Calculated properties

Crystal  Symmetry  Case  Theory  Remark  Result
AlH<sub>3</sub> adsorbed on the Rh (111) facet  -  -  r2SCAN+rVV10//rev-vdW-DF2  the same calculation in rev-vdW-DF2 missed its lab check; the slab's lower magnetic state isn't used  chemisorption or physisorption energy (negative if bound) -4.24 eV; formation energy using bulk aluminum and the gas-phase H<sub>2</sub> molecule as references -2.69 eV
layer of atomically adsorbed chlorine on the (110) face of tetragonal MoSi<sub>2</sub> terminated by molybdenum and silicon  -  A = 1.25 nm²  harmonic free energies on RPBE//rev-vdW-DF2  not checked against measurements; rough, and ignores reactions  coverage in equilibrium with 10 Pa of Cl<sub>2</sub> at 200 °C 8.8 per nm²; coverage in equilibrium with 10 Pa of Cl<sub>2</sub> at 300 °C 5.6 per nm²; coverage in equilibrium with 10 Pa of Cl<sub>2</sub> at 400 °C 5.6 per nm²
atomic neon (one atom) on a pristine freestanding monolayer h-BN nanosheet  -  -  rev-vdW-DF2 on r2SCAN+rVV10 geometries  r2SCAN+rVV10 missed its lab check on the few such cases measured; bonds of the sheet break open; partly strain, at r2SCAN+rVV10's lattice constant  E<sub>TS</sub> − E<sub>sheet</sub> − E<sub>gas</sub> for permeation 11.64 eV; energy barrier E<sub>b</sub> for crossing the membrane from the physisorption well 11.67 eV
4H-SiC  -  oxygen-boron pair (O<sub>C</sub>–B<sub>Si</sub>), 4H polytype, charge 0, spin 1/2, on the hexagonal site of C and the quasi-cubic site of Si, about Cs symmetry, nucleus: Si with 4 C at 1.88 to 1.90 Å, 3.06 Å from the atom with the most spin, mean of 2 alike  DD-PBE0 on HSE06 geometries  the isotropic part lacks core polarization  Fermi-contact hyperfine coupling a for silicon-29 -38.7 MHz; anisotropic part b of the silicon-29 hyperfine interaction (where A∥ = a + 2b) -2.13 MHz
a free-standing (010) film of 6 cation layers cut from monoclinic (P21/c) ZrO2  -  with 1 NH3 taken up on each face per 27 Å² cell  HSE06 on r2SCAN+rVV10 geometries  not checked against measurements; sensitive to the arrangement of H  size of the vacuum-level shift from one face to the other 0.00 eV; ionization potential change ΔI compared with the bare slab (bulk valence band top to vacuum level, both faces averaged) -1.45 eV
gas-phase reaction PdI2 → PdI + I  -  -  r2SCAN-D4//PBE0-D3(BJ)  not checked against measurements  bond dissociation energy at 298 K (as an enthalpy) 191.8 kJ/mol
the reaction SiH2OCH3* → CH3O* + SiH2* on Si-terminated NbSi2(10-12)  -  -  rev-vdW-DF2  -  r(O···Si) of the scissile bond in the transition structure 2.37 Å; ν‡ (magnitude of the imaginary frequency, fixed slab) 115 cm-1; q<sub>ads</sub>(TS), net Bader charge -0.87 e; change in forward activation energy on including zero-point energy -0.03 eV
rhombohedral LiNbO<sub>3</sub>  R3c  LiNbO<sub>3</sub>-type, uniaxial tension along [0001], other stress components relaxed  DFT-r2SCAN  past the first instability in r2SCAN  transverse strain ε<sub>⊥</sub> orthogonal to [2-1-10] and the load under an applied tensile strain of 12.5% -2.3 %; transverse strain ε<sub>⊥</sub> orthogonal to [2-1-10] and the load under an applied tensile strain of 15% -2.5 %; transverse strain ε<sub>⊥</sub> orthogonal to [2-1-10] and the load under an applied tensile strain of 17.5% -2.7 %; transverse strain ε<sub>⊥</sub> orthogonal to [2-1-10] and the load under an applied tensile strain of 20% -2.7 %; transverse strain ε<sub>⊥</sub> orthogonal to [2-1-10] and the load under an applied tensile strain of 22.5% -2.6 %; transverse strain ε<sub>⊥</sub> orthogonal to [2-1-10] and the load under an applied tensile strain of 25% -2.4 %
•Si≡Si3 defect near the HfSiO<sub>4</sub>/Si(001) interface  -  interface 1 (HfSiO<sub>4</sub> on the upper Si(001) face), 0.7 Å into the Si  TASK  one site in one model; the same calculation in HSE06 failed its lab check  0/-1 CTL with respect to the VBM of Si 0.73 eV
unimolecular decomposition SiHBr<sub>2</sub>⁻ → H⁻ + SiBr<sub>2</sub> in vacuum  -  -  ωB97M-V//ωB97X-D3(BJ)  not checked against measurements  ΔE<sub>diss</sub>(0 K) 3.77 eV
Si  -  scandium on a lattice site, ground-state configuration in each charge state  DFT-r2SCAN  -  lowest eigenvalue of the elastic dipole tensor in charge state +1, with the Fermi level at the VBM (positive for lattice expansion) -10.3 eV; second-largest principal value of the elastic dipole tensor P<sub>ij</sub> at q = +1 with the Fermi level at the valence band edge (positive sign for expansion) 9.8 eV; largest elastic dipole eigenvalue at charge +1, Fermi energy at the valence-band maximum (positive if the lattice expands) 9.8 eV
clean C54-TiSi<sub>2</sub>(001)  -  surface Si atom (bonded to 2 Si and 4 Ti, and to S of the adsorbate; 0.2 Å above the adsorbate-free surface's top heavy atom) beside reacted SF6 (split into F3S (on Si) and 3 × F (on Ti)), areal coverage of 0.64 per square nanometer  r2SCAN ΔSCF on r2SCAN+rVV10 geometries  its lab check passed, but had no case like this; the thin slab distorts; the surface is metastable, as it has a lower form; other products may be lower  Si 2p3/2 core-level binding energy relative to E<sub>F</sub> (calibrated against one experimental peak) 99.19 eV; Si 2p3/2 chemical shift referenced to the substrate's own Si 2p3/2 line 0.21 eV; Si 2p3/2 CLS in the initial-state approximation, relative to the substrate peak 0.27 eV; Si 2p3/2 core-level shift from the substrate line (final-state part only) -0.06 eV
anatase TiO<sub>2</sub>(101) fluorinated to 10.3 F per nm²  -  reaction Ti* + 4 F* + 4 Sn(acac)2(g) → Ti vacancy + Ti(acac)4(g) + 4 SnF(acac)(g) at a top Ti atom (originally bonded to 4 O and 2 F), cell area 1.16 nm²  RPBE//r2SCAN+rVV10  r2SCAN+rVV10 missed its lab check on which materials etch  ΔE<sub>rxn</sub> per atom removed (overall reaction) 2.16 eV
amorphous Si<sub>3</sub>N<sub>4</sub> surface with 4.3 NH<sub>2</sub> nm⁻² and 4.3 NH nm⁻²  -  reaction EtSH → SEt* + H* (by S-H scission, opening one of the surface's Si-N bonds; EtSH = ethanethiol), supercell area of 1.16 nm²  r2SCAN+rVV10  its edge-sharing tetrahedra may be unusually reactive; one patch of a glass that a learned potential made; the slab has a lower form  bond distance of the new H-N bond in the final state 1.01 Å; bond distance of the new S-Si bond in the final state 2.18 Å
gaseous Ir(OAc)⁻  -  doublet, rearranged, anion of: (acetato)iridium  ωB97X-D3(BJ)  a ground state's spin is unsure  ZPE correction 1.379 eV; lowest harmonic wavenumber ν̃_min 48 cm-1; highest harmonic vibrational frequency 3154 cm-1
rutile-type TiO<sub>2</sub> with 2 substitutional Al on the Ti sublattice and 1 vacancy on the O sublattice per 8-formula-unit cell  -  -1% biaxially strained (101) film, most stable arrangement identified, space group P1, axes as in ideal rutile, single-domain state at constant strain and 0 K  DFT-PBEsol  the same calculation in r2SCAN+rVV10 missed its lab check; undoped rutile TiO2 comes out much too soft  directionally averaged static relative permittivity ε<sub>r</sub> 44.3; static ε<sub>r</sub> perpendicular to the film surface 65.3; ε<sub>s</sub> along a 30.5; b-axis static k value 29.9; static dielectric tensor component ε<sub>cc</sub> 72.4
gas-phase reaction Hf(CH3)2Cp2 + SiH3NHSiH3 → Hf(N(SiH3)2)(CH3)Cp2 + CH4  -  second reactant: a molecular model of an imide bridge; surface modeled: silicon nitride  r2SCAN-D4//ωB97X-D3(BJ)  not checked against measurements  enthalpy barrier at 298 K with respect to the free reactants on the singlet potential energy surface 47.7 kJ/mol
dimerized Si<sub>0.5</sub>Ge<sub>0.5</sub>(100)-(2×1) with all dimer atoms singly capped by chlorine  -  etch step (*Si)GeCl3 → *SiCl + GeCl2(g) (GeCl2 leaving; once the site has reacted with 2 HCl), at the Ge initially coordinated to three Cl (2.15, 2.16, 2.16 Å) and one Si (2.45 Å), cleavage of its 2.16 and 2.45 Å bonds, 1.22 nm² surface cell  r2SCAN+rVV10  includes the strain of a crowded layer; its k-points omit Γ, so the gap may be too wide; may include the relief of strain in an etched pit; one random arrangement of the alloy  computed HOMO–LUMO gap of the thin slab after the step (including surface states, any gaseous product removed) 1.67 eV
gaseous InH2(OEt)  -  name: ethoxodihydridoindium  binary-encounter-Bethe (BEB) theory on Hartree-Fock orbitals with an ωB97M-V threshold  not checked against measurements  total EI cross section (10 eV) 0.121 Å²; total EI cross section (12 eV) 0.630 Å²; total EI cross section (15 eV) 1.79 Å²; total EI cross section (20 eV) 4.32 Å²; total EI cross section (30 eV) 7.92 Å²; total EI cross section (50 eV) 11.2 Å²
amorphous InZnO_x (In/Zn = 5/1)  -  O atom (bonded to 3 In; 3.08 Å from the defect) at interstitial H (charge -1; as H on metal; nearest metals In at 1.9 Å, In at 2.3 Å, Zn at 2.6 Å, Zn at 2.9 Å and In at 3.2 Å)  HSE06 on r2SCAN geometries  such values missed their lab check; a learned potential made the glass; usually not the lowest form at this charge  C_Q (e²qQ/h) of ¹⁷O 4.94 MHz
H_S defect in a free-standing 1T-ZrS<sub>2</sub> monolayer  -  -  dielectric-dependent range-separated hybrid r2SCAN  a shallow level, mostly set by the cell's size; depends on the cell's size; such values missed their lab check  E(0/+) - E<sub>VBM</sub> 2.21 eV; E<sub>CBM</sub> - E(0/+) 0.65 eV; ε(+1/0) vs. vacuum -5.30 eV
orthorhombic IrSi  Pnma  neutral vacant silicon site, Si chemical potential set to that of the pure element  RPBE on rescaled r2SCAN geometries  not checked against measurements  E<sub>form</sub> 3.2 eV
intergranular diffusion of oxygen along the Σ3(112)[1-10] symmetrical tilt boundary of bcc molybdenum  -  -  DFT-PBEsol  the same calculation in r2SCAN missed its lab check  diffusion activation energy along [1-10], including any defect formation 0.98 eV; diffusion activation energy along [11-1], including any defect formation 1.27 eV
Ti(NH<sub>3</sub>)Br<sub>4</sub>* → TiBr<sub>4</sub>* + NH<sub>3</sub>* on N/Ti-terminated TiN(100)  -  -  rev-vdW-DF2  this method puts whole depositions too far uphill  surface reaction energy ΔE, each adsorbate in its own cell 0.03 eV